Calculations on AsMgNaO$_4$ [I$\bar{4}$] with HSE06+BSE yield a binding energy of the first direct exciton of 1.789 eV, a spectral position of the lowest-energy bright exciton of 5.082 eV and a 589 nm refractive index with excitonic contributions included of 1.662.
Calculations on PbSn [Pmna] with vdW-DF-cx yield a N(E) within ~0.2 eV of E$_F$ of 0.201 states/eV per atom.
With r²SCAN, we obtain for gamma-tellurium(IV) oxide (-2.4% uniaxial deformation along [100]) a longest center-to-vertex distance in the Te coordination polyhedron of 2.192 Å and an average Poisson strain of 0.264 %.
With HSE, we obtain for CuMoNiTi$_3$ [I4/mmm] ((110) in-plane biaxial strain of +1%) a N(E) within ~0.4 eV of E$_F$ of 0.782 states/eV per atom, a ΔE vs. the undeformed cell of 1.703 meV per atom and an average in-plane stress (σ$_{xx}$ + σ$_{yy}$)/2 (tensile > 0) of 1.855 GPa.
Calculations on Cd3MgSTe3 [P3m1] with GGA-PBEsol yield an E$_f$ of -0.52 eV/atom.
Calculations on Au$_3$NbV$_2$ [P4/mmm] with r²SCAN yield a ρ(300 K) of 24.1 μΩ cm.
Calculations on Cu$_2$MgO$_4$Si [C2/m] with r2SCAN+D3(BJ) yield a static dielectric constant of 9.3.
Calculations on Ba$_2$LaO$_6$Ru [R$\bar{3}$] (-1% uniaxial deformation along [11$\bar{2}$0]) with r²SCAN (remark: not the ground state) yield a calculated E$_{gap}$ of 0.98 eV.
With PET-MAD-S 1.6 (machine-learned potential), we obtain for ε-iron monosilicide [P2$_1$3] ((001) in-plane biaxial strain of +1%) a ΔE vs. the undeformed cell of 2.620 meV per atom and an average in-plane stress (σ$_{xx}$ + σ$_{yy}$)/2 (tensile > 0) of 3.880 GPa.
Calculations on MoSe3 [P6322] with DFT-LDA yield a N(E) within ~0.2 eV of E$_F$ of 0.753 states/eV per atom.
With r²SCAN, we obtain for In$_4$S$_2$SeTe$_3$ [P1] a volume per atom of 32.9 A^3/atom.
With rVV10, we obtain for Sc2PN [P4/mmm] (at 4.5 GPa) a volume per atom of 15.0 A^3/atom.